At the PBE level, tetragonal ScGa2AlN4 [P-42m, no. 111] (+1% biaxial strain in the (001) plane) shows a calculated minimum direct energy gap of 3.006 eV.